Calculated properties

G0W0 with spin-orbit coupling predicts that trigonal Sc2TeO6 in P321 has a calculated electronic band gap of 5.74 eV.